r²SCAN+U+rVV10 gives trigonal Rb3Fe2Cl9 in P-3m1, #164 a calculated direct band gap of 2.26 eV. r²SCAN+rVV10 predicts that trigonal CsPuSnI6 in P312, #149 has a calculated direct band gap of 1.02 eV and a calculated band gap in the presence of spin-orbit coupling of 0.87 eV. HSE predicts that hexagonal KMnAlH6 in P-6m2, #187 has a calculated direct band gap of 2.43 eV. HSE predicts that cubic Ba2MnUO6 in Fm-3m, #225 has a calculated direct band gap of 2.31 eV and a calculated band gap in the presence of spin-orbit coupling of 2.22 eV. HSE gives monoclinic MgV4O8 in Cm, #8 a calculated direct band gap of 1.64 eV. HSE gives triclinic Li2Fe4O3F8 in P-1, #2 a calculated direct band gap of 3.73 eV. HSE predicts that monoclinic Rb2LiLaBr6 in P2_1/c, #14 has a calculated direct band gap of 5.67 eV, a calculated band gap in the presence of spin-orbit coupling of 5.54 eV and a calculated E_g^dir (with SOC) of 5.54 eV. r²SCAN predicts that monoclinic EuThSi2O7 in C2, #5 has a calculated direct band gap of 0.54 eV and a calculated band gap in the presence of spin-orbit coupling of 0.28 eV.